{"compound": "Cs2SiS3", "space_group": "C2/m", "system": "-1.5% uniaxial strain along [010]", "method": "DFT-r2SCAN", "static dielectric constant": 7.1}